Simulation summary

bare W(110), tricarbonyl(cycloheptatriene)molybdenum adsorbed on a full inhibitor layer of butanethiol (bound by BuSH → C4H9S* + ½ H2; 6.1 per nm²), 1.48 nm² cell by r2SCAN+rVV10 (remark: not checked against measurements; its electronic state is in doubt) -> molecular adsorption energy (negative if bound) -0.45 eV
bare TiN(100), Mo(CO)6 adsorbed on a full inhibitor layer of trimethoxy(propyl)silane (bound by Si(nPr)(OMe)3 → SiC5H13O2* + CH3O*; 1.7 per nm²), 1.78 nm² cell by transition-state theory on r2SCAN+rVV10 (remark: not checked against measurements; with estimated vibrations) -> Arrhenius activation energy of molecular desorption (250 °C) 0.65 eV, log10 of the prefactor of molecular desorption in s⁻¹ (250 °C) 18.9, log10 of the rate constant of molecular desorption in s⁻¹ (150 °C) 11.1, log10 of the rate constant of molecular desorption in s⁻¹ (250 °C) 12.6
amorphous SiO2 with 4.1 Si-CH3 per nm², reaction Ru(PhEt)(Et-chd) → Ru(PhEt)* + Et-chd (Ru(PhEt)(Et-chd) = (1-ethyl-1,4-cyclohexadiene)(ethylbenzene)ruthenium), 1.45 nm² cell, gas at 10 Pa by transition-state theory on HSE06-D3(BJ)//r2SCAN+rVV10 (remark: r2SCAN+rVV10 missed its lab check on sticking probabilities; a lower path may exist; an upper limit; from a constrained structure, not a true saddle; may include the release of crowding strain; one patch of a glass that a learned potential made; the slab may have a lower form; with estimated vibrations) -> Arrhenius activation energy of the reaction from the adsorbed state (250 °C) 2.80 eV, log10 of the rate constant of the reaction from the adsorbed state in s⁻¹ (250 °C) -16.5, log10 of the reaction probability per collision (250 °C) -27.8
clean (111) surface of copper, reaction AlH3(NMe3) → AlH3* + NMe3* (AlH3(NMe3) = trihydrido(trimethylamine)aluminium) at a full inhibitor layer of butanethiol (bound by BuSH → C4H9S* + ½ H2; 6.1 per nm²), less one molecule per cell,, supercell area 1.48 nm², p_gas = 10 Pa by transition-state theory on r2SCAN+rVV10 (remark: not checked against measurements; a by-product's leaving isn't counted; a higher saddle may lie on the way; from a constrained structure, not a true saddle; other bonds change too; the product can fall back, so it assumes a further step that takes 1 s; the top may be a constrained point on the way into the layer; with estimated vibrations) -> log10 of the net rate per site in s⁻¹, ignoring competing reactions (150 °C) -3.0, log10 of the net rate per site in s⁻¹, ignoring competing reactions (250 °C) -4.9, log10 of the net rate per site in s⁻¹, ignoring competing reactions (350 °C) -6.2